DFT results

r2SCAN meta-GGA gives a Ga atom (bonded to 4 O; 2.92 Å from the defect) at interstitial H (charge -1; as a hydroxyl; nearest metals Ga at 2.3 Å, Ga at 2.5 Å, In at 2.5 Å, Ga at 2.9 Å and In at 3.0 Å) in amorphous InGaO_x (In/Ga = 1/2) (remark: not checked against measurements; a learned potential made the glass; metals trap two of the electrons, and in HSE06 such forms are almost never as stable as charge +1; includes a lasting rearrangement of the glass; without the cell's charged background, about 0.2 eV higher per unit of positive charge; with the core hole its sign may differ) an initial-state ΔBE(Ga 1s) vs. the Ga mean in the defect-free film of 0.26 eV and an initial-state contribution to the Ga 1s binding energy shift, referenced to the same atom with no defect present of 0.25 eV.